DFT results

* bare RuAl(110) surface, surface Ru atom (bonded to 6 Al and 4 Ru, and to C and O of the adsorbate; level with the adsorbate-free surface's top heavy atom) beside intact adsorbed hexafluoroacetylacetone (enol), θ = 1.00 nm⁻²: r²SCAN ΔSCF on r²SCAN+rVV10 geometries (remark: its lab check passed, but had no case like this) Ru 3d5/2 BE shift from the substrate signal 0.39 eV, initial-state contribution to the Ru 3d5/2 core-level shift relative to the substrate peak 0.38 eV, ΔBE_final(Ru 3d5/2) vs. substrate peak 0.01 eV